First-principles data

According to WC, NiPt3Co2Fe6 in Amm2, no. 38 (remark: doubtful: it includes the strain energy of another functional's geometry) has a formation energy per atom of -0.1 eV per atom.
According to MS-PBEl, W2ReTe4Se2 in P3m1 (remark: doubtful) has a net magnetic moment μ of 0.0 μ_B/atom.